DFT results

NaYAgIn (space group No. 99); DFT (PBE) (remark: without LO-TO splitting); highest-frequency Γ mode without LO–TO splitting 164 cm^-1
Mg6SiSnGe (space group No. 44); PET-OMat-S (machine-learned potential); enthalpy of formation -0.19 eV per atom
fluorite-type SrF2(311) surface, slab thickness = 8.8 Å; DFT (PBEsol); E_vac − E_VBM 6.16 eV [experiment: SrF2 (Fm-3m): ionisation energy = 10.96 eV (printed as work function, counted from valence band top)]
VSnS3Se (space group No. 11), free-standing 2D crystal, 2 ML; DFT-LDA; total magnetic moment per atom 0.09 μB per atom
Na3PSe4 (space group No. 114); DFT (PBE); calculated energy gap 1.12 eV
LaMnFeGe2(100) surface (space group No. 119), slab thickness = 4.1 Å; DFT (PBE); WF 3.73 eV
K3AgCrSeO8 (space group No. 156); PET-OMat-S (machine-learned potential); ω_max(Γ) of the simulation cell 943.9 cm^-1
ordered Hf0.5Ti0.5SSe (space group No. 6); PBE+D3(BJ); volume 21.2 Å³/atom
WAsBr (space group No. 186), free-standing 2D crystal, 2 ML; optB88-vdW (remark: doubtful); WF 5.83 eV
In, (001) surface slab, ~11 Å thick, outermost In replaced by Al; DFT (PBEsol); ⟨d_NN⟩ 3.126 Å; thickness t measured between outermost atomic centres 8.576 Å; nearest-neighbour separation between a substitutional atom and the host film 3.072 Å
AlHfN2F(11-20) surface (space group No. 187), slab thickness = 8.3 Å; DFT (PBE); E_vac − E_VBM 3.96 eV
Sn3CGe2 (space group P3m1); DFT (PBEsol); N(E) within ~0.4 eV of E_F 0.159 states/eV per atom
TiSSe, point defect As_S in a sheet, x_As = 25%; DFT (PBEsol) (remark: doubtful: the average over energy may be far from the value at the Fermi level itself, and can even change the other way); N(E) within ~0.4 eV of E_F 0.318 states/eV per atom
VMoH(010) surface (space group No. 8), slab thickness = 6.3 Å; DFT (PBE); N(E) within ~0.2 eV of E_F 0.716 states/eV per atom
Sn2SO3 (space group No. 166), point defect Sn_i^{0}, relative to the pure elements, supercell of 24 atoms; r2SCAN meta-GGA; defect formation enthalpy ΔH_f 1.84 eV
Ba2SbI (space group No. 156), point defect Vac_I^{0}, relative to the pure elements, supercell of 36 atoms; DFT (PBE) (remark: doubtful: it includes the strain energy of another functional's geometry); defect formation enthalpy ΔH_f 3.77 eV